At the r²SCAN level, the (1 1 0) facet of intermetallic TiV2Ir (Ama2) (5.9 Å thick) shows an average nearest-neighbour interatomic distance of 2.460 angstrom, a film thickness measured between the outermost atomic centers of 4.985 angstrom and a min. internuclear distance of 2.359 angstrom.
At the r²SCAN level, the (0 1 0) facet of zirconium titanium tantalum nitride (Zr3Ti2TaN6) (C2/m) (4.7 Å thick) shows an average nearest-neighbour interatomic distance of 2.120 angstrom, a film thickness measured between the outermost atomic centers of 3.022 angstrom and a min. internuclear distance of 2.026 angstrom.
At the r²SCAN level, the (0 1 0) facet of intermetallic IrGaAl4 (I41/amd) (4.2 Å thick) shows an average nearest-neighbour interatomic distance of 2.461 angstrom, a film thickness measured between the outermost atomic centers of 2.596 angstrom and a min. internuclear distance of 2.388 angstrom.
According to GGA-PBEsol, the (0 0 1) facet of lithium arsenide (LiAs) (P21/c) (9.4 Å thick) has an average nearest-neighbour interatomic distance of 2.556 angstrom, a film thickness measured between the outermost atomic centers of 7.913 angstrom and a min. internuclear distance of 2.471 angstrom.
At the GGA-PBEsol level, a (101) film of Fe3Pt2Pd (about 10 Å thick ({301} on the underlying tetragonal axes), with Ag for the outermost Pt) shows an average nearest-neighbour interatomic distance of 2.539 angstrom, a geometric thickness (center to center of the outermost atoms) of 9.659 angstrom and a nearest-neighbour separation between a substitutional atom and the host film of 2.719 angstrom.
According to r²SCAN, the (100) surface of SrCu2Si2 (I4/mmm) (6.2 Å film) has an average nearest-neighbour interatomic distance of 2.526 angstrom, a film thickness measured between the outermost atomic centers of 4.363 angstrom and a min. internuclear distance of 2.346 angstrom.
According to HSE, the (110) surface of CdZnTe2 (Pmc21) (7.7 Å film) has an average nearest-neighbour interatomic distance of 2.644 angstrom, a film thickness measured between the outermost atomic centers of 5.667 angstrom and a min. internuclear distance of 2.546 angstrom.
According to r²SCAN, the (1 1 0) facet of anatase HfO2 (I41/amd) (4.2 Å thick) has an average nearest-neighbour interatomic distance of 1.950 angstrom, a film thickness measured between the outermost atomic centers of 2.905 angstrom and a min. internuclear distance of 1.912 angstrom.
According to r²SCAN, the (110) surface of Hf5In3 (P4/mmm) (10.9 Å film) has an average nearest-neighbour interatomic distance of 3.050 angstrom, a film thickness measured between the outermost atomic centers of 9.039 angstrom and a min. internuclear distance of 3.009 angstrom.
According to r²SCAN, the (0 1 0) facet of palladium boride (Pd2B) (Pnnm) (7.6 Å thick) has an average nearest-neighbour interatomic distance of 2.082 angstrom, a film thickness measured between the outermost atomic centers of 6.333 angstrom and a min. internuclear distance of 2.056 angstrom.
According to r²SCAN, the (001) surface of Ti3CN2 (P4/nmm) (12.7 Å film) has an average nearest-neighbour interatomic distance of 2.090 angstrom, a film thickness measured between the outermost atomic centers of 10.66 angstrom and a min. internuclear distance of 2.028 angstrom.
At the HSE level, the (11-20) surface of RbCaCl3 (R3c) (15.1 Å film) shows an average nearest-neighbour interatomic distance of 2.803 angstrom, a film thickness measured between the outermost atomic centers of 14.04 angstrom and a min. internuclear distance of 2.600 angstrom.
At the HSE level, the (1 0 0) facet of strontium lanthanum gallium oxide (SrLaGaO4) (I4mm) (5.8 Å thick) shows an average nearest-neighbour interatomic distance of 2.063 angstrom, a film thickness measured between the outermost atomic centers of 4.160 angstrom and a min. internuclear distance of 1.888 angstrom.
At the HSE level, the (0 1 0) facet of ordered GaP0.2As0.6Sb0.2 (Cm) (8.1 Å thick) shows an average nearest-neighbour interatomic distance of 2.424 angstrom, a film thickness measured between the outermost atomic centers of 6.969 angstrom and a min. internuclear distance of 2.331 angstrom.
According to r²SCAN, the (11-20) facet of manganese nickel fluoride (MnNiF6) (R-3) (4.9 Å thick) has an average nearest-neighbour interatomic distance of 1.789 angstrom, a film thickness measured between the outermost atomic centers of 4.615 angstrom and a min. internuclear distance of 1.726 angstrom.
According to r²SCAN, the (1 1 0) facet of ordered CoGe0.2Si0.8 (P4/m) (9.1 Å thick) has an average nearest-neighbour interatomic distance of 2.271 angstrom, a film thickness measured between the outermost atomic centers of 7.944 angstrom and a min. internuclear distance of 2.206 angstrom.
At the r²SCAN level, the (1 0 0) facet of In2ZnGeN4 (I-42m) (7.1 Å thick) shows an average nearest-neighbour interatomic distance of 1.927 angstrom, a film thickness measured between the outermost atomic centers of 6.883 angstrom and a min. internuclear distance of 1.826 angstrom.
At the GGA-PBEsol level, the (1 1 0) facet of intermetallic MnFe4Al3 (P4/mmm) (6.0 Å thick) shows an average nearest-neighbour interatomic distance of 2.397 angstrom, a film thickness measured between the outermost atomic centers of 4.351 angstrom and a min. internuclear distance of 2.293 angstrom.
At the r²SCAN level, the (1 1 0) facet of intermetallic TaMnFeSn (F-43m) (6.4 Å thick) shows an average nearest-neighbour interatomic distance of 2.616 angstrom, a film thickness measured between the outermost atomic centers of 5.076 angstrom and a min. internuclear distance of 2.581 angstrom.
According to r²SCAN, the (0 0 1) facet of intermetallic CrPd5Au6 (Immm) (6.0 Å thick) (remark: not the ground state) has an average nearest-neighbour interatomic distance of 2.799 angstrom, a film thickness measured between the outermost atomic centers of 4.011 angstrom and a min. internuclear distance of 2.779 angstrom.
According to r²SCAN, the (1 0 0) facet of gold bismuth sulfide (Au5BiS4) (P-1) (12.1 Å thick) has an average nearest-neighbour interatomic distance of 2.348 angstrom, a film thickness measured between the outermost atomic centers of 12.15 angstrom and a min. internuclear distance of 2.274 angstrom.
At the GGA-PBEsol level, the (11-20) facet of intermetallic PtNi3 (R-3m) (7.8 Å thick) shows an average nearest-neighbour interatomic distance of 2.397 angstrom, a film thickness measured between the outermost atomic centers of 6.694 angstrom and a min. internuclear distance of 2.327 angstrom.
At the r²SCAN level, the (010) surface of PtPd5GeSi2 (Amm2) (5.6 Å film) shows an average nearest-neighbour interatomic distance of 2.388 angstrom, a film thickness measured between the outermost atomic centers of 4.125 angstrom and a min. internuclear distance of 2.335 angstrom.
At the r²SCAN level, the (0001) surface of V4Mo (R-3m) (4.3 Å film) shows an average nearest-neighbour interatomic distance of 2.261 angstrom, a film thickness measured between the outermost atomic centers of 2.991 angstrom and a min. internuclear distance of 2.188 angstrom.
According to HSE, the (1 0 0) facet of CdCu2SiS4 (I-42m) (10.8 Å thick) has an average nearest-neighbour interatomic distance of 2.189 angstrom, a film thickness measured between the outermost atomic centers of 11.10 angstrom and a min. internuclear distance of 2.069 angstrom.
At the r²SCAN level, the (1 0 1) facet of intermetallic Sc5PtAu4 (P4/mmm) (13.2 Å thick) shows an average nearest-neighbour interatomic distance of 2.787 angstrom, a film thickness measured between the outermost atomic centers of 12.44 angstrom and a min. internuclear distance of 2.629 angstrom.
At the r²SCAN level, the (0 1 0) facet of scandium iron silicide (Sc2FeSi2) (C2/m) (7.9 Å thick) shows an average nearest-neighbour interatomic distance of 2.483 angstrom, a film thickness measured between the outermost atomic centers of 6.198 angstrom and a min. internuclear distance of 2.309 angstrom.
According to r2SCAN+D3(BJ), a 2D slab of ordered In0.5Ga0.5S0.75Se0.25 (Cm) (1 monolayer) has an average nearest-neighbour interatomic distance of 2.388 angstrom, a geometric thickness (center to center of the outermost atoms) of 5.020 angstrom, an a-axis length of 3.754 angstrom and a b lattice parameter of 6.518 angstrom.
According to GGA-PBEsol, the (1 0 1) facet of iron cobalt boride (Fe2CoB2) (P4/mbm) (7.6 Å thick) has an average nearest-neighbour interatomic distance of 1.972 angstrom, a film thickness measured between the outermost atomic centers of 6.825 angstrom and a min. internuclear distance of 1.787 angstrom.
At the GGA-PBEsol level, the (110) surface of RhNi4 (I4/m) (11.9 Å film) shows an average nearest-neighbour interatomic distance of 2.434 angstrom, a film thickness measured between the outermost atomic centers of 10.83 angstrom and a min. internuclear distance of 2.397 angstrom.
According to r²SCAN, the (001) surface of Ti8Al (I4/mmm) (3.9 Å film) has an average nearest-neighbour interatomic distance of 2.674 angstrom, a film thickness measured between the outermost atomic centers of 1.976 angstrom and a min. internuclear distance of 2.652 angstrom.
At the GGA-PBEsol level, the (1 1 0) facet of ordered In0.5Ga0.5As (Amm2) (8.7 Å thick) shows an average nearest-neighbour interatomic distance of 2.573 angstrom, a film thickness measured between the outermost atomic centers of 8.240 angstrom and a min. internuclear distance of 2.430 angstrom.